Calculated properties

| Crystal | Symmetry | Case | Theory | Result |
|---|---|---|---|---|
| Y<sub>3</sub>ScGeBiTe<sub>2</sub> | Pm | - | r²SCAN | ΔE<sub>f</sub> -1.3 eV/atom |
| AsS<sub>2</sub> | P2<sub>1</sub> | gallium-on-arsenic substitution (GaAs) (site 3 of 4), 1 of 8 replaced | r2SCAN+D3(BJ) | unit-cell parameter a 7.150 Å; unit-cell parameter b 10.16 Å; c 7.752 Å; average distance from the impurity site to the 3 nearest atoms 2.294 Å; atomic volume change ΔΩ/Ω<sub>0</sub> 0.360 % |
| MgCdZr<sub>6</sub> | Cmmm | - | LAK | electronic density of states near the Fermi level (within about 0.4 eV) 0.915 states/eV per atom |
| Y<sub>2</sub>Zn<sub>3</sub>Ge | Fmmm | neutral yttrium vacancy (VY) (next to 4 Ge and 8 Zn), cell size N<sub>atoms</sub> = 36 | r²SCAN | electronic density of states near the Fermi level (within about 0.4 eV) 0.462 states/eV per atom |